ScZrRh2 (Fm-3m), Hf substituting for Zr, 1 in 8
functional: HSE06
substitutional energy: -0.2 eV

Pb2AlNaO6 (R3), Pd atom occupying a Na lattice site, 1 in 4
functional: AM05
remark: doubtful: it includes the strain energy of another functional's geometry
substitutional energy: 3.4 eV